Computed values

Within r²SCAN, rhombohedral Ca2Pt3Ga (R-3m) is found to have a calculated density of 11.00 g/cm3, a ΔE vs. competing phases of -19 meV/atom, a cohesive energy of the solid of 5.06 eV atom⁻¹ and a DOS(EF) of 0.38 per eV per atom.
Y3Ni2PdTl3 (P-62m) was studied in r²SCAN, where its calculated density equals 9.67 g/cm3, its ΔE vs. competing phases equals 36 meV/atom, its cohesive energy of the solid equals 4.03 eV atom⁻¹ and its DOS(EF) equals 0.73 per eV per atom.
RaNpN2 (R-3m) was studied in r²SCAN, where its calculated density equals 10.94 g/cm3, its ΔE vs. competing phases equals 58 meV/atom, its cohesive energy of the solid equals 4.93 eV atom⁻¹ and its DOS(EF) equals 0.37 per eV per atom.
PbAc2I2 (P-3m1) was studied in vdW-DF-cx, where its calculated density equals 7.00 g/cm3.
Within PBE, tetragonal LaPtGe (I4_1md) is found to have a calculated density of 9.64 g/cm3, a ΔE vs. competing phases of -84 meV/atom, a cohesive energy of the solid of 5.59 eV atom⁻¹ and a DOS(EF) of 0.61 per eV per atom.
tetragonal CsRbNa4O3 (I4mm) was studied in r²SCAN, where its calculated density equals 3.76 g/cm3, its ΔE vs. competing phases equals 15 meV/atom and its cohesive energy of the solid equals 2.84 eV atom⁻¹.
tetragonal LuRu4B4 (I4_1/acd) was studied in r²SCAN, where its calculated density equals 10.08 g/cm3, its ΔE vs. competing phases equals -4 meV/atom, its cohesive energy of the solid equals 6.55 eV atom⁻¹ and its DOS(EF) equals 0.78 per eV per atom. Measurements on it find a density of 10.03 g/cm³ (measured density).
Within r²SCAN, hexagonal CsLi2Sb (P6_3/mmc) is found to have a calculated density of 3.43 g/cm3 and a cohesive energy of the solid of 2.30 eV atom⁻¹.
monoclinic NaGe2N3 (Cc) was studied in r²SCAN, where its calculated density equals 4.82 g/cm3, its ΔE vs. competing phases equals 122 meV/atom and its cohesive energy of the solid equals 4.09 eV atom⁻¹.
tetragonal Ho2LuNi2 (P4/mbm) was studied in r²SCAN, where its calculated density equals 9.89 g/cm3, its ΔE vs. competing phases equals 46 meV/atom and its DOS(EF) equals 0.65 per eV per atom.
Within r²SCAN, Th2Ni2B3C2 (Cmcm) is found to have a calculated density of 9.43 g/cm3, a ΔE vs. competing phases of 29 meV/atom, a cohesive energy of the solid of 6.63 eV atom⁻¹ and a DOS(EF) of 0.34 per eV per atom.
Nd2AuSi3 (Imm2) was studied in r²SCAN, where its calculated density equals 7.43 g/cm3, its ΔE vs. competing phases equals -23 meV/atom and its DOS(EF) equals 0.36 per eV per atom.
trigonal NaCuZnS2 (P3m1) was studied in r²SCAN, where its calculated density equals 3.96 g/cm3, its ΔE vs. competing phases equals 25 meV/atom and its cohesive energy of the solid equals 3.33 eV atom⁻¹.
cubic ordered Sr0.125Ca0.875O (Fm-3m) was studied in r2SCAN+rVV10, where its calculated density equals 3.66 g/cm3, its ΔE vs. competing phases equals 19 meV/atom and its cohesive energy of the solid equals 5.75 eV atom⁻¹.
Pt2Ga3 (P-3m1) was studied in r2SCAN+rVV10, where its calculated density equals 12.30 g/cm3, its ΔE vs. competing phases equals 17 meV/atom, its cohesive energy of the solid equals 4.90 eV atom⁻¹ and its DOS(EF) equals 0.24 per eV per atom.
Within r²SCAN, trigonal InGaTeO6 (P312) is found to have a calculated density of 6.59 g/cm3, a ΔE vs. competing phases of 16 meV/atom and a cohesive energy of the solid of 4.34 eV atom⁻¹.
trigonal Ba2ThN2 (P-3m1) was studied in r2SCAN+rVV10, where its calculated density equals 6.86 g/cm3, its cohesive energy of the solid equals 5.20 eV atom⁻¹ and its DOS(EF) equals 0.375 per eV per atom.
hexagonal Os3IrB4 (P-6m2) was studied in r²SCAN, where its calculated density equals 16.09 g/cm3, its cohesive energy of the solid equals 7.27 eV atom⁻¹ and its DOS(EF) equals 0.25 per eV per atom.
PdSe (R-3m) was studied in r2SCAN+rVV10, where its calculated density equals 7.55 g/cm3, its cohesive energy of the solid equals 3.77 eV atom⁻¹ and its DOS(EF) equals 0.595 per eV per atom. Experimentally, PdSe (P42/m) has a density of 7.8 g/cm³.
Within r²SCAN, trigonal Cs2ZrF6 (P-3m1) is found to have a calculated density of 4.43 g/cm3, a ΔE vs. competing phases of -52 meV/atom and a cohesive energy of the solid of 5.06 eV atom⁻¹.
Within r²SCAN, β-NaVO3 (Pnma) is found to have a calculated density of 2.96 g/cm3 and a cohesive energy of the solid of 5.35 eV atom⁻¹. Experiment gives NaVO3 (Pnma) a density of 2.92 g/cm³ (β, metamunirite, calculated from unit cell, X-ray).
Within PBE, tetragonal BaGa4 (I4/mmm) is found to have a calculated density of 5.99 g/cm3, a ΔE vs. competing phases of -118 meV/atom, a cohesive energy of the solid of 2.93 eV atom⁻¹ and a DOS(EF) of 0.28 per eV per atom.
La2Ir2Al (Cmce) was studied in r²SCAN, where its calculated density equals 10.25 g/cm3, its ΔE vs. competing phases equals 31 meV/atom, its cohesive energy of the solid equals 5.99 eV atom⁻¹ and its DOS(EF) equals 0.79 per eV per atom.
Within r²SCAN, alpha-Na3SbS4 is found to have a calculated density of 2.84 g/cm3, a ΔE vs. competing phases of -15 meV/atom and a cohesive energy of the solid of 3.14 eV atom⁻¹.
Within r²SCAN, monoclinic Y2CdSe4 (P2/c) is found to have a calculated density of 4.97 g/cm3, a ΔE vs. competing phases of 40 meV/atom and a cohesive energy of the solid of 4.52 eV atom⁻¹.
Within r²SCAN, Zr5Ga2Si (I4/mcm) is found to have a calculated density of 6.47 g/cm3, a ΔE vs. competing phases of 77 meV/atom, a cohesive energy of the solid of 5.47 eV atom⁻¹ and a DOS(EF) of 0.75 per eV per atom.
Within r2SCAN+rVV10, Hg2CdCl6 (P-31m) is found to have a calculated density of 5.33 g/cm3, a ΔE vs. competing phases of 20 meV/atom and a cohesive energy of the solid of 2.21 eV atom⁻¹.
triclinic Te2O3F2 (P-1) was studied in r2SCAN+rVV10, where its calculated density equals 5.71 g/cm3, its ΔE vs. competing phases equals -20 meV/atom and its cohesive energy of the solid equals 3.76 eV atom⁻¹.
monoclinic Li2PbCl6 (C2/m) was studied in r2SCAN+rVV10, where its calculated density equals 3.49 g/cm3, its ΔE vs. competing phases equals 21 meV/atom and its cohesive energy of the solid equals 3.04 eV atom⁻¹.
Within r²SCAN, NaVO3·H2O (P21) is found to have a calculated density of 2.65 g/cm3, a ΔE vs. competing phases of 26 meV/atom and a cohesive energy of the solid of 4.65 eV atom⁻¹.
tetragonal ZrPd2Au (I4/mmm) was studied in PBE, where its calculated density equals 12.19 g/cm3, its ΔE vs. competing phases equals -4 meV/atom, its cohesive energy of the solid equals 4.90 eV atom⁻¹ and its DOS(EF) equals 0.36 per eV per atom.
orthorhombic PbO2 (Pnma) was studied in r²SCAN, where its calculated density equals 8.99 g/cm3 and its cohesive energy of the solid equals 3.73 eV atom⁻¹. As measured, PbO2 (P42/mnm) has a cohesive energy of 970.7 kJ/mol (298.15 K, atomisation enthalpy at 298 K). As measured, PbO2 (plattnerite, P42/mnm) has a density of 9.375 g/cm³ (given as specific gravity).